Simulation summary

hexagonal Au-Pb-Sn compound AuPbSn in P6$_{3}$mc
functional: r2SCAN+rVV10
bulk modulus: 55 GPa
rigidity modulus: 11 GPa
Young's modulus E: 30 GPa

monoclinic bismuth rhodium telluride (BiRhTe) in P2$_{1}$/c
functional: r2SCAN+rVV10
bulk modulus: 104 GPa
rigidity modulus: 53 GPa
Young's modulus E: 135 GPa

rhombohedral lutetium indium selenide (LuInSe$_{2}$) in R$\bar{3}$m
functional: r2SCAN+rVV10
bulk modulus: 45 GPa
rigidity modulus: 27 GPa
Young's modulus E: 67 GPa

tetragonal tantalum vanadium oxide (TaVO$_{5}$) in P4/nmm
functional: PBEsol
bulk modulus: 121 GPa
rigidity modulus: 56 GPa
Young's modulus E: 145 GPa

hexagonal thorium iridium germanide (ThIr$_{3}$Ge$_{2}$) in P6/mmm
functional: r2SCAN+rVV10
bulk modulus: 223 GPa
rigidity modulus: 110 GPa
Young's modulus E: 284 GPa

tetragonal lithium barium iodide (Li$_{2}$BaI$_{4}$) in P4/nbm
functional: r2SCAN+rVV10
bulk modulus: 18 GPa
rigidity modulus: 8 GPa
Young's modulus E: 20 GPa